First-principles data

compound; symmetry; case; method; result
AuZn5; Cmmm; -; DFT (LDA); density of states within about 0.2 eV of the Fermi level 0.285 states/eV per atom
Co2PdFe2Mn; P4mm; -; HSEsol; "density of states within about 0.2 eV of the Fermi level 0.226 states/eV per atom; spin polarisation near the Fermi level 7.06 %; largest spin moment on one atom 4.111 μB"
CoRu3WSi5; P4mm; biaxially strained by +2.4% in the (001) plane, cell otherwise fixed; DFT (LDA); density of states within about 0.2 eV of the Fermi level 0.493 states/eV per atom
PdFe2B2; P4/mbm; -; DFT-PBEsol; "density of states within about 0.2 eV of the Fermi level 0.730 states/eV per atom; spin polarisation near the Fermi level -29.40 %; largest spin moment on one atom 1.797 μB; magnetocrystalline anisotropy (positive for an easy axis) -0.116 meV/atom; magnetocrystalline anisotropy per volume (positive for an easy axis) -1.988 MJ/m³; orbital moment of the most magnetic element 0.032 μB"
AuBi; I4/m; -; AM05; density of states within about 0.2 eV of the Fermi level 0.425 states/eV per atom
HgIrTe4; P2/m; -; DFT-r2SCAN; density of states within about 0.2 eV of the Fermi level 0.430 states/eV per atom
Al4Ni2PtIr; I4mm; -1.5% [110] uniaxial strain; DFT-r2SCAN; "density of states within about 0.2 eV of the Fermi level 0.420 states/eV per atom; energy relative to the unstrained cell 0.759 meV/atom; uniaxial stress, positive in tension -1.492 GPa"
Zr3Cr2C2N3; R3m; -; DFT-r2SCAN; "density of states within about 0.2 eV of the Fermi level 0.327 states/eV per atom; spin polarisation near the Fermi level 31.73 %; largest spin moment on one atom 2.744 μB"
ZnAu; P21/m; -; HISS; density of states within about 0.2 eV of the Fermi level 0.189 states/eV per atom
MgHg2Te3; P-3m1; -; LAK; density of states within about 0.2 eV of the Fermi level 0.638 states/eV per atom
PdCoAs; P4/nmm; -; DFT-HSE06; density of states within about 0.2 eV of the Fermi level 0.146 states/eV per atom
YFe2Ge2; I4/mmm; on the lattice of YPt2Ge2; MGGAC; "density of states within about 0.2 eV of the Fermi level 0.710 states/eV per atom; spin polarisation near the Fermi level -55.67 %; largest spin moment on one atom 2.902 μB"